DFT results

r²SCAN gives μ-Nb₆Co₇ in R-3m a volume of 14 Å³ per atom.
r²SCAN predicts that Pt₄Cu₃Sb in I4/mmm has a density of 15.64 g/cm³, an energy above competing phases of 23 meV/atom, a cohesive energy of 4.84 eV/atom and a states at Fermi level of 0.31 per eV per atom.
PBE0 predicts that Ca₃NiTi₈F₄₀ in Cm (remark: the magnetic order is undecided) has a largest atomic moment of 1.78 μB and a magnetisation of 0.03 T.
r2SCAN+D4 predicts that silicon monotelluride in Cmc2₁ has a volume of 29 Å³ per atom.